Calculated properties

1. Hf2WNi4Ge4 in Immm: HSE06 atomic volume 14.2 Å3/atom
2. Nb5W4Co in P4/mmm, #123: N12 (remark: not the ground state; doubtful) atomic volume 16.1 Å3/atom
3. Tl2Sc2As2O in I4/mmm, #139: SevenNet-0 (machine-learned potential) (remark: doubtful: it includes the strain energy of another functional's geometry) formation enthalpy -1.23 eV/atom
4. P13C2 in R-3m, #166: HISS atomic volume 16.2 Å3/atom